With DFT (LDA), we obtain for the Al4 Hf1 Ti2(101) surface [I4/mmm, #139] (16.6-Å-thick slab) a calculated band-gap energy of 0.00 eV. Calculations on a neutral vacancy on the gold sublattice (site 2 of 5) in Au5 Ta1 [Amm2, #38] (Ta-rich case, periodic cell with 36 atoms) with DFT-PBEsol yield an energy of formation of 1.20 eV. Calculations on the Bi2 Ge2 Se5(010) surface [Cm, #8] (8.6-Å-thick slab) with DFT-HSE06 yield a calculated minimum direct band gap of 0.697 eV. Calculations on Ag1 S2 Se1 Ta1 [Cmcm, #63] with MS-PBEl (remark: doubtful: it includes the strain energy of another functional's geometry) yield an energy of mixing ΔE_mix (reference states: AgTaS3 and AgTaSe3, both in space group Cmcm) of 10.09 meV/atom. Calculations on substitutional sulfur on the selenium site (site 1 of 3) in a sheet of Se3 Te1 W2 (S doping level: 5.56%) with DFT-r2SCAN (remark: doubtful) yield an ionisation energy of 5.33 eV. With DFT-HSE06, we obtain for Cu1 F2 O2 Pb1 Sr1 [Cmcm, #63] (remark: doubtful: it includes the strain energy of another functional's geometry) an enthalpy of formation of -2.01 eV/atom. Calculations on Cu1 Mn2 Pt1 [F222, #22] with DFT-r2SCAN (remark: not the ground state) yield a mean atomic volume of 14.2 Å3/atom. Calculations on the Br5 Na3 Tl2(100) surface [C2/m, #12] (6.3-Å-thick slab) with PET-MAD-S 1.6 (machine-learned potential) yield a surface formation energy of 0.25 J m⁻². With optB86b-vdW, we obtain for a neutral arsenic interstitial in As2 In6 P1 Sb3 [Cm, #8] (24-atom supercell, elemental reference states) (remark: doubtful: it includes the strain energy of another functional's geometry) an energy of formation of 2.03 eV. Calculations on Ag2 As2 Ga4 S3 Se1 [C2, #5] with PET-OMat-S (machine-learned potential) yield a G_H of 25.03 GPa, a polycrystalline Young's modulus (Hill) of 65.45 GPa, a highest Γ-point phonon frequency of the simulation cell of 308.0 cm-1, an energy of mixing ΔE_mix (reference states: AgGa2AsSe2 and AgGa2AsS2, both in space group I-4m2) of -0.170 meV/atom, a Poisson's ratio (Voigt–Reuss–Hill average) of 0.307 and a longitudinal wave velocity of the polycrystalline aggregate of 4.309 km s⁻¹. Calculations on a sheet of Ga4S3Te3 [Cm] (2 layers) with r²SCAN+D3(BJ) yield a D(E) averaged from about 0.2 eV below to about 0.2 eV above E_F of 0.144 states/eV per atom. Calculations on substitutional bromine on the oxygen site (site 1 of 4) in O10 Sr4 Ti3 [I4/mmm, #139] (Br doping level: 10%) with TASK yield a cell spin magnetic moment of 1 Bohr magnetons and a max. atomic spin moment m_s of 0.912 Bohr magnetons. Calculations on N substituting for S (site 4 of 4) in RbSbS2 [P-1] (1 in 16) with DSH (remark: doubtful) yield a calculated widest band gap in the vicinity of the Fermi level of 2.157 eV. With DFT-r2SCAN, we obtain for substitutional zinc on the platinum site in Al2 Cu1 Pt1 Ru2 [P4/mmm, #123] (substituted fraction x = 1/4) a cell parameter a of 3.047 Å, a cell parameter along the c axis of 8.694 Å, an average of the 14 shortest interatomic distances from the doping site of 2.829 Å and a change in average atomic volume of 0.606 %. With DFT-r2SCAN, we obtain for the Ga2 Mo1 Ti3(110) surface [P4/mmm, #123] (9.0-Å-thick slab) a mean nearest-neighbour (NN) spacing of 2.680 Å, a film thickness measured between the outermost atomic centers of 7.184 Å and a minimum distance between any two atoms of 2.641 Å. Calculations on a neutral vacancy on the niobium sublattice (site 1 of 3) in C2 Nb3 Ta1 [Pmn21, #31] (24 atoms per supercell) with DFT-HSE06 yield a D(E) averaged from about 0.4 eV below to about 0.4 eV above E_F of 0.340 states/eV per atom. Calculations on the Cu2 Pd1 Sn4(10-11) surface [R-3m, #166] (11.0-Å-thick slab) with DFT-PBEsol yield a surface formation energy of 0.80 J m⁻². Calculations on substitutional arsenic on the sulfur site (site 1 of 2) in Ag2 Ga2 S3 Te1 [C2, #5] (substituted fraction x = 1/12) with SevenNet-l3i5 (machine-learned potential) yield a substitution energy E_sub of 1.12 eV. With DFT-HSE06, we obtain for a neutral gold antisite on the palladium site (site 5 of 5) in Au1 Pd14 Zr1 [P4/mmm, #123] (32 atoms per supercell) a D(E) averaged from about 0.4 eV below to about 0.4 eV above E_F of 0.750 states/eV per atom. With optB88-vdW, we obtain for the Ag4 Ba3 La1(110) surface [P4/mmm, #123] (5.6-Å-thick slab) a work function φ of 1.47 eV. With DFT-HSE06, we obtain for a (110) thin film of Au3 Cu1 Hf2 (approximately 7 Å thick, with Hg on the outermost Au sites) a calculated band-gap energy of 0.00 eV. Calculations on a neutral vacancy on the nickel sublattice (site 1 of 2) in Al4 Co1 Cu1 Ni2 [P4mm, #99] (32 atoms per supercell) with DFT-PBEsol yield a mean radial shift ⟨Δr⟩ of the defect's first neighbours (negative if inward) of -0.063 Å and a greatest distance moved by any host atom of 0.090 Å. Calculations on the C1 Hf2 Zn1(10-10) surface [P63/mmc, #194] (14.0-Å-thick slab) with DFT-HSE06 yield a D(E) averaged from about 0.2 eV below to about 0.2 eV above E_F of 0.436 states/eV per atom. Calculations on Al2 P1 Sb1 [Fdd2, #43] with rSCAN (remark: doubtful) yield an effective mass of electrons of 0.33 mₑ.